Relaxed structures from a DFT study of the reaction Al(CH3)2* + H* → AlCH3* + CH4(g) (elimination from an adsorbed fragment; the group's CH3 leaves with the other site's H) at two bonded surface atoms (Ga-H and N-Al(CH3)2) on otherwise clean GaN(10-10)

They can include metastable forms and reference structures, such as a clean host or a free molecule. Learned potentials proposed many of the starting structures, and made any amorphous part.

A slab (AlCGa48H19N48), relaxed in r2SCAN+rVV10 with the first 48 atoms held:
117
Lattice="12.7076 0 0 0 10.3482 0 0 0 25" pbc="T T F"
H 0 4.658 6
H 3.177 4.658 6
H 6.354 4.658 6
H 9.531 4.658 6
H 0 9.832 6
H 3.177 9.832 6
H 6.354 9.832 6
H 9.531 9.832 6
H 0 2.281 6.529
H 3.177 2.281 6.529
H 6.354 2.281 6.529
H 9.531 2.281 6.529
H 0 7.455 6.529
H 3.177 7.455 6.529
H 6.354 7.455 6.529
H 9.531 7.455 6.529
Ga 0 0 7.483
Ga 3.177 0 7.483
Ga 6.354 0 7.483
Ga 9.531 0 7.483
N 0 1.949 7.483
N 3.177 1.949 7.483
N 6.354 1.949 7.483
N 9.531 1.949 7.483
Ga 0 5.174 7.483
Ga 3.177 5.174 7.483
Ga 6.354 5.174 7.483
Ga 9.531 5.174 7.483
N 0 7.123 7.483
N 3.177 7.123 7.483
N 6.354 7.123 7.483
N 9.531 7.123 7.483
Ga 1.589 2.587 8.4
Ga 4.765 2.587 8.4
Ga 7.942 2.587 8.4
Ga 11.119 2.587 8.4
N 1.589 4.536 8.4
N 4.765 4.536 8.4
N 7.942 4.536 8.4
N 11.119 4.536 8.4
Ga 1.589 7.761 8.4
Ga 4.765 7.761 8.4
Ga 7.942 7.761 8.4
Ga 11.119 7.761 8.4
N 1.589 9.71 8.4
N 4.765 9.71 8.4
N 7.942 9.71 8.4
N 11.119 9.71 8.4
N 1.611 1.938 10.244
N 4.747 1.92 10.2
N 7.956 1.925 10.203
N 11.12 1.932 10.233
Ga 4.735 5.139 10.219
Ga 7.964 5.139 10.217
N 1.588 7.092 10.223
N 4.758 7.099 10.218
N 7.95 7.096 10.215
N 11.114 7.092 10.228
Ga 4.754 10.313 10.24
Ga 7.949 10.315 10.237
Ga 11.122 10.309 10.248
Ga 1.595 5.121 10.266
Ga 11.11 5.125 10.27
Ga 1.594 10.32 10.25
Ga 6.333 2.546 11.082
Ga 0.014 2.583 11.123
Ga 9.521 2.583 11.119
N 6.357 4.496 11.057
Ga 0.001 7.758 11.114
Ga 3.17 7.77 11.114
Ga 6.356 7.788 11.067
Ga 9.53 7.757 11.117
N 6.355 9.7 11.129
Ga 3.221 2.577 11.193
N 3.196 4.521 11.203
N 9.496 4.524 11.228
N 12.702 4.522 11.186
N 0.002 9.697 11.165
N 3.176 9.706 11.175
N 9.531 9.695 11.168
Ga 6.325 5.169 12.819
N 6.33 1.885 12.873
N 6.376 7.096 12.937
N 0.011 1.913 13.021
N 9.515 1.926 13.023
N 3.171 7.07 12.997
N 9.509 7.059 13.03
N 12.703 7.075 13.01
Ga 6.346 10.315 13.044
N 3.258 1.939 13.087
Ga 3.211 5.118 13.124
Ga 12.704 5.127 13.115
Ga 0.005 10.31 13.092
Ga 3.191 10.335 13.114
Ga 9.53 10.316 13.088
Ga 9.469 5.116 13.171
Ga 7.86 2.625 13.648
Ga 1.592 7.904 13.639
Ga 4.769 7.881 13.61
Ga 7.933 7.931 13.625
Ga 11.113 7.893 13.644
Ga 1.631 2.71 13.669
Ga 11.123 2.721 13.654
N 1.601 4.51 13.907
N 11.088 4.514 13.926
N 4.875 4.612 13.905
N 1.593 9.694 13.893
N 4.782 9.665 13.867
N 7.933 9.715 13.882
N 11.116 9.687 13.883
N 7.758 4.474 14
Ga 4.888 2.52 14.133
Al 6.151 4.356 15.283
H 6.44 6.463 16.67
C 6.346 5.396 16.912
H 7.24 5.12 17.476
H 5.486 5.292 17.577
